DFT results

Crystal  Symmetry  Case  Functional  Remark  Result
Rh(CH2CHCH2)(CO)2* + H* → Rh(CO)2* + CH3CHCH2* on RhAl(110) (Al/Rh termination)  -  -  rev-vdW-DF2  the saddle is only one stage's, and another may be higher; DFT didn't follow the whole path  transition-state Rh–C bond length for the bond being broken 2.26 Å; C···H distance in the TS geometry (bond making) 1.65 Å; magnitude of the imaginary frequency at the transition state in the rigid-slab approximation 934 cm⁻¹; net Bader charge of the adsorbate at the transition state -1.18 e; ΔZPE‡ (forward) -0.03 eV
model of the native oxide film on cobalt, wurtzite CoO(0001) with bridging OH at a surface density of 5.7 nm⁻²  -  reaction [C2H3O2]* + Ru(tmm)(CO)3 → [C2H3O2]Ru(tmm)(CO)2* + CO (Ru(tmm)(CO)3 = tricarbonyl(trimethylenemethane)ruthenium) at a full inhibitor layer of acetic acid (bound by AcOH + OH* → C2H3O2* + H2O; 5.7 per nm²), at a gas pressure of 10 Pa, in a 1.40 nm² simulation cell  transition-state theory on rev-vdW-DF2//r²SCAN+rVV10  not checked against measurements; an unconfirmed saddle; this method nearly closes the oxide's gap; with estimated vibrations  base-10 logarithm of the per-site net rate in s⁻¹ at 150 °C, assuming no competing reactions -23.0; base-10 logarithm of the per-site net rate in s⁻¹ at 250 °C, assuming no competing reactions -18.7; base-10 logarithm of the per-site net rate in s⁻¹ at 350 °C, assuming no competing reactions -15.8
amorphous InGaO_x (In/Ga = 1/5)  -  O atom (bonded to 1 In and 2 Ga at 1.85 to 2.13 Å) (the highest in coupling of 3 such), defect-free, melt-quenched sample 2  HSE06 on r²SCAN geometries  such values missed their lab check; a learned potential made the glass  ¹⁷O C_Q 6.03 MHz
amorphous SiO2 surface carrying 4.1 × 10¹⁴ OH/cm²  -  band of the antisymmetric Si-Cl stretch of Cl bonded to Si (mixed with the skeletal bend at Si bonded to C, two Cl and O; one mode per cell) at the reacting site after the step O-H* + Si(nPr)Cl3 → O-Si(nPr)Cl2* + HCl, 1.5 nm² per periodic cell  r²SCAN+rVV10  such values missed their lab check in r2SCAN+rVV10; one small patch, and a learned potential made the glass; the product may have lower forms  harm. freq. 563 cm⁻¹; ω_harm (D in place of H) 561 cm⁻¹
B_Rh in Rh(111) (site depth 4.3 Å)  -  optimized geometry has B off its nominal site  rev-vdW-DF2  -  height h of B above the top atoms of the bare surface -3.72 Å; off-centre displacement of the boron atom 1.14 Å; distance from the boron atom to its nearest rhodium neighbor 2.06 Å; QTAIM charge of B 0.31 e; greatest distance moved by a host atom 0.07 Å
elementary step BI3* → BI2* + I* on B-covered Mo(110) with 23.2 preadsorbed B atoms per nm²  -  slab cell with a surface area of 1.12 nm²  harmonic transition-state theory on RPBE//rev-vdW-DF2  an adsorbed state may be short-lived  log10(k1/s⁻¹), forward step, T = 200 °C 11.7; log10(k1/s⁻¹), forward step, T = 300 °C 11.8; log10(k1/s⁻¹), forward step, T = 400 °C 11.9
AlMe2Cl adsorbed on AlN(0001), with three F for every four top Al atoms  -  coverage 1.00 per nm², intact  r²SCAN+rVV10  the slab has an unscreened polarization field; at best metastable, as a reacted form is lower in r2SCAN+rVV10; a bond of the surface opens  adsorption-induced deformation energy of the surface 1.67 eV; distortion energy of the adsorbate, E_dist,ads 1.90 eV; interaction term of the adsorption energy, with adsorbate and surface in their deformed geometries -6.95 eV; dispersion component of the adsorption energy from the nonlocal correlation functional -0.41 eV
4H-SiC  P63mc  O on C's site, on the hexagonal site of C, net spin 0 μB at charge +2 and 1 μB at charge +1  r2SCAN  other motions may carry the capture; the carrier moves to other atoms on the way, and a lower barrier may exist; such barriers missed their lab check, and real ones can be far lower  Eb (Marcus), electron capture, q = +2 0.07 eV